Calculated properties

AlTlS2 (P63/mmc), substitutional In on the Al site, 1 in every 8 substituted by DFT-r2SCAN -> unit-cell parameter a 3.615 Å, c lattice constant 14.97 Å, mean dopant-site bond length (CN = 6) 2.580 Å, change in cell volume per atom 2.219 %
Ge3Si3N8 (P-6) by DFT-PBE -> unit-cell parameter a 7.915 Å, c lattice constant 3.026 Å
Sr5CdO6 (Pmmm), substitutional Pb on the Sr site (site 3 of 3), 1 in every 10 substituted by DFT-PBEsol -> unit-cell parameter a 3.584 Å, lattice parameter b 5.088 Å, c lattice constant 10.69 Å, mean dopant-site bond length (CN = 6) 2.594 Å, change in cell volume per atom 0.244 %
Cd3SSeTe (P3m1), substitutional P on the Te site (site 1 of 2), 25% P doping by DFT-PBEsol -> unit-cell parameter a 4.276 Å, c lattice constant 21.32 Å, mean dopant-site bond length (CN = 4) 2.554 Å, change in cell volume per atom -2.835 %
Na3Bi (Fm-3m), Te substituting for Bi, 1 in 8 by DFT-PBEsol -> unit-cell parameter a 7.621 Å, mean dopant-site bond length (CN = 8) 3.294 Å, change in cell volume per atom 0.866 %
Ni2Al5 (P63/mmc) by DFT-PBE -> unit-cell parameter a 7.850 Å, c lattice constant 7.478 Å
In2AlP3 (Imm2) by DFT-PBEsol -> unit-cell parameter a 4.055 Å, lattice parameter b 12.15 Å, c lattice constant 5.729 Å, ρ 4.111 g/cm³, mean nearest-neighbour distance 2.424 Å, minimum interatomic distance 2.363 Å
La3TiO6 (P-62m) by DFT-r2SCAN -> unit-cell parameter a 7.299 Å, c lattice constant 4.384 Å, ρ 4.601 g/cm³, mean nearest-neighbour distance 2.135 Å, average distance d_avg from Ti to the 3 nearest atoms 1.881 Å
Ga2SeS (P3m1), Ge substituting for Ga (site 4 of 4), 1 in 16 by PBE+D3(BJ) -> unit-cell parameter a 3.714 Å, c lattice constant 15.59 Å, mean dopant-site bond length (CN = 4) 2.470 Å, change in cell volume per atom 0.617 %
magnesium metavanadate (MgV2O6) (C2/m), substitutional N on the O site (3-fold site), 16.7% N doping by DFT-PBEsol -> unit-cell parameter a 10.10 Å, lattice parameter b 3.445 Å, c lattice constant 7.135 Å, mean dopant–nearest-neighbour distance 1.740 Å, change in cell volume per atom 4.392 %
PtCuAl4 (I422), substitutional Pb on the Al site, 1 in every 16 substituted by DFT-PBE -> unit-cell parameter a 6.193 Å, c lattice constant 5.063 Å, mean dopant-site bond length (CN = 15) 3.134 Å, change in cell volume per atom 3.284 %
phenacite-type germanium nitride by DFT-PBEsol -> unit-cell parameter a 8.051 Å, c lattice constant 3.082 Å, ρ 5.259 g/cm³, mean nearest-neighbour distance 1.836 Å, minimum interatomic distance 1.834 Å [experiment: a = 8.038, c = 3.074 Å (β); Ge3N4 (rhombohedral, R-3): density = 5.25 g/cm³ (pycnometry)]
hcp palladium by DFT-PBEsol -> unit-cell parameter a 2.725 Å, c lattice constant 4.566 Å, ρ 12.04 g/cm³, mean nearest-neighbour distance 2.725 Å, minimum interatomic distance 2.725 Å [experiment: Pd (Fm-3m): density = 12.02 g/cm³ (at STP)]
ordered Al2.5Ga0.5N2P (P31m), substitutional Pb on the Al site (3-fold site), 20% Pb doping by DFT-PBEsol -> unit-cell parameter a 6.086 Å, c lattice constant 5.512 Å, mean dopant-site bond length (CN = 3) 2.540 Å, change in cell volume per atom 9.715 %
Ca3Hg2 (P4/mbm) by DFT-PBEsol -> unit-cell parameter a 8.367 Å, c lattice constant 4.167 Å, ρ 5.936 g/cm³, mean nearest-neighbour distance 3.202 Å, minimum interatomic distance 3.192 Å [experiment: a = 8.476, c = 4.197 Å (U3Si2 type)]
Cd3ZnS3Se (Ima2), In substituting for Zn, 1 in 4 by DFT-PBEsol -> unit-cell parameter a 8.222 Å, lattice parameter b 8.242 Å, c lattice constant 11.64 Å, mean dopant-site bond length (CN = 4) 2.569 Å, change in cell volume per atom 2.623 %
iron selenide (FeSe) (P4/nmm), substitutional Cl on the Se site, 25% Cl doping by rev-vdW-DF2 (remark: doubtful: the cells may be in different spin or electronic states, so their differences needn't come from the stated change) -> unit-cell parameter a 3.521 Å, c lattice constant 5.776 Å, mean dopant-site bond length (CN = 4) 2.410 Å, change in cell volume per atom -1.350 %
PbGeO4 (Cmmm) by DFT-PBE -> unit-cell parameter a 6.706 Å, lattice parameter b 6.851 Å, c lattice constant 3.178 Å
ordered Al0.75Ga0.25N (Pm-3m), substitutional C on the N site (next to 6 Al), 1 in every 16 substituted by DFT-PBEsol -> unit-cell parameter a 4.112 Å, mean dopant-site bond length (CN = 6) 2.054 Å, change in cell volume per atom 0.999 %
Pb3Se2Te (C2/m), substitutional I on the Se site, 1 in every 10 substituted by DFT-PBE -> unit-cell parameter a 7.851 Å, lattice parameter b 13.49 Å, c lattice constant 4.507 Å, mean dopant-site bond length (CN = 6) 3.432 Å, change in cell volume per atom 1.937 %
ordered MgGa0.5Al1.5O4 (C2/m), substitutional Na on the Mg site, 1 in every 4 substituted by DFT-PBE -> unit-cell parameter a 10.09 Å, lattice parameter b 5.722 Å, c lattice constant 5.915 Å, mean dopant-site bond length (CN = 6) 2.180 Å, change in cell volume per atom 1.652 %
ordered Ge0.8Si0.2 (I-4m2) by DFT-r2SCAN -> unit-cell parameter a 3.975 Å, c lattice constant 28.11 Å
ordered LiTa0.5Nb0.5O3 (R3), substitutional Na on the Li site (site 1 of 2), 1 in every 8 substituted by DFT-PBE -> unit-cell parameter a 5.246 Å, c lattice constant 13.95 Å, mean dopant-site bond length (CN = 6) 2.340 Å, change in cell volume per atom 2.204 %
NbZrO4 (P-4m2), substitutional Sc on the Nb site, doped at 1 in 4, biaxially strained by -2.4% in the (001) plane by DFT-PBEsol -> unit-cell parameter a 3.473 Å, c lattice constant 5.183 Å, mean dopant-site bond length (CN = 8) 2.210 Å, change in cell volume per atom 1.030 %